DFT results

| compound | case | functional | remark | isotropic ⁷³Ge hyperfine coupling a [MHz] | axial ⁷³Ge hyperfine coupling b (A∥ = a + 2b) [MHz] |
|---|---|---|---|---|---|
| diamond-cubic germanium | O interstitial neighboring N at a substitutional site, at the measured lattice, charge 0, spin 1/2, about C1 symmetry, nucleus: Ge with 4 Ge at 2.45 Å, 4.03 Å from the atom with the most spin, the lower in isotropic coupling's size of 2 such | DFT-HSE06 | rough, as it's sensitive to the k-mesh; the isotropic part lacks core polarization | -12.2 | -2.10 |